{"compound": "CsAsIF3", "space_group": "C2/m", "method": "r2SCAN", "electrons per atom (filled shells, Cs 5p)": 6.0, "band centre from the valence band top (filled shells, Cs 5p) [eV]": -7.40, "electrons per atom (filled shells, As 4s)": 1.6, "band centre from the valence band top (filled shells, As 4s) [eV]": -8.43, "electrons per atom (filled shells, As 4p)": 1.5, "band centre from the valence band top (filled shells, As 4p) [eV]": -5.45}
{"compound": "BaMgPd", "space_group": "P4/nmm", "method": "r2SCAN", "electrons per atom (filled shells, Ba 5p)": 6.0, "band centre from the Fermi level (filled shells, Ba 5p) [eV]": -14.23, "electrons per atom (filled shells, Pd 4d)": 9.7, "band centre from the Fermi level (filled shells, Pd 4d) [eV]": -2.98}
{"compound": "LaRhGa6", "space_group": "P4/mmm", "method": "r2SCAN", "electrons per atom (filled shells, Ga 4s)": 1.0, "band centre from the Fermi level (filled shells, Ga 4s) [eV]": -6.83, "electrons per atom (filled shells, Ga 4p)": 2.0, "band centre from the Fermi level (filled shells, Ga 4p) [eV]": -3.58}
{"compound": "Sr5Al2Si7", "space_group": "C2/m", "method": "r2SCAN", "electrons per atom (filled shells, Al 3p)": 2.4, "band centre from the Fermi level (filled shells, Al 3p) [eV]": -3.66, "electrons per atom (filled shells, Si 3p)": 3.3, "band centre from the Fermi level (filled shells, Si 3p) [eV]": -2.97}
{"compound": "LuCr4Al8", "space_group": "I4/mmm", "method": "r2SCAN", "electrons per atom (filled shells, Lu 5d)": 2.3, "band centre from the Fermi level (filled shells, Lu 5d) [eV]": -2.56, "electrons per atom (filled shells, Lu 4f)": 14, "band centre from the Fermi level (filled shells, Lu 4f) [eV]": -5.20, "electrons per atom (filled shells, Cr 3d)": 5.1, "band centre from the Fermi level (filled shells, Cr 3d) [eV]": -2.47}
{"compound": "La3CSb", "space_group": "P63/mmc", "method": "r2SCAN+rVV10", "electrons per atom (filled shells, La 5d)": 2.1, "electrons per atom (filled shells, La 4f)": 0.2, "band centre from the Fermi level (filled shells, La 4f) [eV]": -1.75, "electrons per atom (filled shells, C 2p)": 3.0, "band centre from the Fermi level (filled shells, C 2p) [eV]": -2.17, "electrons per atom (filled shells, Sb 5s)": 1.5}
{"compound": "Ba4Zn3Si5", "space_group": "P-6m2", "method": "r2SCAN", "electrons per atom (filled shells, Ba 5p)": 6.0, "band centre from the Fermi level (filled shells, Ba 5p) [eV]": -13.63, "electrons per atom (filled shells, Zn 3d)": 10, "band centre from the Fermi level (filled shells, Zn 3d) [eV]": -7.31, "electrons per atom (filled shells, Si 3p)": 3.8, "band centre from the Fermi level (filled shells, Si 3p) [eV]": -2.16}
{"compound": "C26H37ClO6SSi", "space_group": "P1", "method": "r2SCAN+rVV10", "electrons per atom (filled shells, O 2p)": 4.6, "band centre from the valence band top (filled shells, O 2p) [eV]": -4.02, "electrons per atom (filled shells, S 3p)": 1.7, "band centre from the valence band top (filled shells, S 3p) [eV]": -7.46, "electrons per atom (filled shells, Cl 3p)": 5.0, "band centre from the valence band top (filled shells, Cl 3p) [eV]": -3.60}
{"compound": "HfTi3Ru2", "space_group": "P4/mmm", "method": "r2SCAN", "electrons per atom (filled shells, Hf 5d)": 3.3, "band centre from the Fermi level (filled shells, Hf 5d) [eV]": -1.38, "electrons per atom (filled shells, Ti 3d)": 2.8, "band centre from the Fermi level (filled shells, Ti 3d) [eV]": -2.04, "electrons per atom (filled shells, Ru 4d)": 7.4, "band centre from the Fermi level (filled shells, Ru 4d) [eV]": -2.87}
{"compound": "VPd9Zn2", "space_group": "P4/mmm", "method": "r2SCAN", "electrons per atom (filled shells, V 3d)": 3.7, "band centre from the Fermi level (filled shells, V 3d) [eV]": -2.16, "electrons per atom (filled shells, Pd 4d)": 9.4, "band centre from the Fermi level (filled shells, Pd 4d) [eV]": -2.78, "electrons per atom (filled shells, Zn 3d)": 10, "band centre from the Fermi level (filled shells, Zn 3d) [eV]": -6.93}
{"compound": "TiCu5Zn4", "space_group": "P4/mmm", "method": "r2SCAN", "electrons per atom (filled shells, Ti 3d)": 3.0, "band centre from the Fermi level (filled shells, Ti 3d) [eV]": -1.63, "electrons per atom (filled shells, Cu 3d)": 9.8, "band centre from the Fermi level (filled shells, Cu 3d) [eV]": -3.39, "electrons per atom (filled shells, Zn 3d)": 10, "band centre from the Fermi level (filled shells, Zn 3d) [eV]": -7.71}
{"compound": "Cs2SnIBr3", "space_group": "I4mm", "method": "r2SCAN+rVV10", "electrons per atom (filled shells, Cs 5p)": 6.0, "band centre from the valence band top (filled shells, Cs 5p) [eV]": -8.87, "electrons per atom (filled shells, Sn 5s)": 1.9, "band centre from the valence band top (filled shells, Sn 5s) [eV]": -5.98, "electrons per atom (filled shells, Sn 5p)": 1.6, "electrons per atom (filled shells, I 5p)": 5.6}
{"compound": "Fr3BiF8", "space_group": "P6_3mc", "method": "r2SCAN", "electrons per atom (filled shells, Bi 6s)": 1.0, "band centre from the valence band top (filled shells, Bi 6s) [eV]": -9.66, "electrons per atom (filled shells, Bi 6p)": 0.8, "band centre from the valence band top (filled shells, Bi 6p) [eV]": -5.11, "electrons per atom (filled shells, F 2p)": 5.6, "band centre from the valence band top (filled shells, F 2p) [eV]": -2.85}
{"compound": "Fr2HgPoS", "space_group": "P2_1/m", "method": "r2SCAN+rVV10", "electrons per atom (filled shells, Hg 5d)": 9.9, "band centre from the valence band top (filled shells, Hg 5d) [eV]": -6.66, "electrons per atom (filled shells, Po 6p)": 4.9, "band centre from the valence band top (filled shells, Po 6p) [eV]": -1.31, "electrons per atom (filled shells, S 3p)": 5.2, "band centre from the valence band top (filled shells, S 3p) [eV]": -1.11}
{"compound": "Nb4SnC2Bi", "space_group": "P-6m2", "method": "r2SCAN", "electrons per atom (filled shells, Nb 4d)": 4.2, "band centre from the Fermi level (filled shells, Nb 4d) [eV]": -3.29, "electrons per atom (filled shells, Sn 5s)": 1.4, "band centre from the Fermi level (filled shells, Sn 5s) [eV]": -7.98, "electrons per atom (filled shells, Sn 5p)": 2.7, "band centre from the Fermi level (filled shells, Sn 5p) [eV]": -3.46}
{"compound": "HfZr12In3", "space_group": "P4/mmm", "method": "r2SCAN", "electrons per atom (filled shells, In 5p)": 2.5, "band centre from the Fermi level (filled shells, In 5p) [eV]": -2.33}
{"compound": "NiIrGa", "space_group": "Cm", "method": "r2SCAN", "electrons per atom (filled shells, Ni 3d)": 8.8, "band centre from the Fermi level (filled shells, Ni 3d) [eV]": -1.98, "electrons per atom (filled shells, Ir 5d)": 8.1, "band centre from the Fermi level (filled shells, Ir 5d) [eV]": -3.06, "electrons per atom (filled shells, Ga 4s)": 1.1, "band centre from the Fermi level (filled shells, Ga 4s) [eV]": -7.85}
{"compound": "BaGa2SiO6", "space_group": "C2/c", "method": "r2SCAN", "electrons per atom (filled shells, Ba 5p)": 5.9, "band centre from the valence band top (filled shells, Ba 5p) [eV]": -9.91, "electrons per atom (filled shells, Ga 4s)": 0.5, "band centre from the valence band top (filled shells, Ga 4s) [eV]": -5.72, "electrons per atom (filled shells, Ga 4p)": 0.8, "band centre from the valence band top (filled shells, Ga 4p) [eV]": -3.23}
{"compound": "K2SnCl4F2", "space_group": "C2/m", "method": "r2SCAN+rVV10", "electrons per atom (filled shells, K 3p)": 6.0, "band centre from the valence band top (filled shells, K 3p) [eV]": -11.12, "electrons per atom (filled shells, Sn 5s)": 0.9, "band centre from the valence band top (filled shells, Sn 5s) [eV]": -7.01, "electrons per atom (filled shells, Sn 5p)": 1.0, "band centre from the valence band top (filled shells, Sn 5p) [eV]": -3.44}
{"compound": "K2MnI2Br4", "space_group": "C2/m", "method": "r2SCAN+U+rVV10", "electrons per atom (filled shells, Br 4p)": 5.5, "band centre from the Fermi level (filled shells, Br 4p) [eV]": -1.98}
{"compound": "K3SbBr6", "space_group": "P2_1/c", "method": "r2SCAN+rVV10", "electrons per atom (filled shells, K 3p)": 6.0, "band centre from the valence band top (filled shells, K 3p) [eV]": -12.47, "electrons per atom (filled shells, Sb 5s)": 2.0, "band centre from the valence band top (filled shells, Sb 5s) [eV]": -7.31, "electrons per atom (filled shells, Sb 5p)": 2.1, "electrons per atom (filled shells, Br 4p)": 5.6}
{"compound": "Y4HfAs5", "space_group": "I4/m", "method": "r2SCAN", "electrons per atom (filled shells, Y 4d)": 2.0, "electrons per atom (filled shells, Hf 5d)": 2.8, "electrons per atom (filled shells, As 4s)": 1.5, "band centre from the Fermi level (filled shells, As 4s) [eV]": -11.18, "electrons per atom (filled shells, As 4p)": 3.9, "band centre from the Fermi level (filled shells, As 4p) [eV]": -3.13}
{"compound": "Ba3MnMo2O9", "space_group": "C2", "method": "r2SCAN+U", "electrons per atom (filled shells, Ba 5p)": 5.9, "band centre from the valence band top (filled shells, Ba 5p) [eV]": -12.20, "electrons per atom (filled shells, Mn 3d)": 5.2, "band centre from the valence band top (filled shells, Mn 3d) [eV]": -2.88, "electrons per atom (filled shells, Mo 4d)": 3.5, "band centre from the valence band top (filled shells, Mo 4d) [eV]": -4.98}
{"compound": "TiMnGe", "space_group": "Pnma", "method": "r2SCAN", "electrons per atom (filled shells, Ti 3d)": 3.0, "band centre from the Fermi level (filled shells, Ti 3d) [eV]": -1.78, "electrons per atom (filled shells, Mn 3d)": 5.7, "band centre from the Fermi level (filled shells, Mn 3d) [eV]": -2.95, "electrons per atom (filled shells, Ge 4s)": 1.4, "band centre from the Fermi level (filled shells, Ge 4s) [eV]": -9.61}
{"compound": "La2RhPt3Ge4", "space_group": "P-4m2", "method": "r2SCAN", "electrons per atom (filled shells, La 5d)": 2.1, "band centre from the Fermi level (filled shells, La 5d) [eV]": -2.87, "electrons per atom (filled shells, La 4f)": 0.2, "band centre from the Fermi level (filled shells, La 4f) [eV]": -2.22, "electrons per atom (filled shells, Rh 4d)": 8.4, "band centre from the Fermi level (filled shells, Rh 4d) [eV]": -2.72}
{"compound": "Mg2AgAu4Sn", "space_group": "R-3m", "method": "r2SCAN", "electrons per atom (filled shells, Ag 4d)": 9.9, "band centre from the Fermi level (filled shells, Ag 4d) [eV]": -4.85, "electrons per atom (filled shells, Au 5d)": 9.8, "band centre from the Fermi level (filled shells, Au 5d) [eV]": -4.96, "electrons per atom (filled shells, Sn 5s)": 1.7, "band centre from the Fermi level (filled shells, Sn 5s) [eV]": -7.65}
{"compound": "Sr2Rh2ZnIn", "space_group": "Ibam", "method": "r2SCAN", "electrons per atom (filled shells, In 5p)": 2.2, "band centre from the Fermi level (filled shells, In 5p) [eV]": -3.02}
{"compound": "C6H10N8S2", "space_group": "C2/c", "method": "r2SCAN+rVV10", "electrons per atom (filled shells, C 2p)": 2.8, "band centre from the valence band top (filled shells, C 2p) [eV]": -5.35, "electrons per atom (filled shells, H 1s)": 0.7, "band centre from the valence band top (filled shells, H 1s) [eV]": -5.39, "electrons per atom (filled shells, N 2p)": 3.1, "band centre from the valence band top (filled shells, N 2p) [eV]": -4.40}
{"compound": "Mg6GaSi2", "space_group": "Immm", "method": "r2SCAN", "electrons per atom (filled shells, Ga 4s)": 1.7, "band centre from the Fermi level (filled shells, Ga 4s) [eV]": -6.13, "electrons per atom (filled shells, Ga 4p)": 3.4, "band centre from the Fermi level (filled shells, Ga 4p) [eV]": -2.58, "electrons per atom (filled shells, Si 3p)": 3.9, "band centre from the Fermi level (filled shells, Si 3p) [eV]": -3.34}
{"compound": "NpAm2N4", "space_group": "Pbam", "method": "r2SCAN", "electrons per atom (filled shells, Am 5f)": 6.2, "band centre from the Fermi level (filled shells, Am 5f) [eV]": -0.95, "electrons per atom (filled shells, N 2p)": 3.7, "band centre from the Fermi level (filled shells, N 2p) [eV]": -2.84}
{"compound": "Y3Au4Sn4", "space_group": "Immm", "method": "r2SCAN", "electrons per atom (filled shells, Y 4d)": 2.1, "band centre from the Fermi level (filled shells, Y 4d) [eV]": -2.55, "electrons per atom (filled shells, Au 5d)": 9.6, "band centre from the Fermi level (filled shells, Au 5d) [eV]": -5.26, "electrons per atom (filled shells, Sn 5s)": 1.4, "band centre from the Fermi level (filled shells, Sn 5s) [eV]": -8.11}
{"compound": "Er2Co3Ga9", "space_group": "Cmcm", "method": "r2SCAN", "electrons per atom (filled shells, Ga 4p)": 2.1, "band centre from the Fermi level (filled shells, Ga 4p) [eV]": -3.79}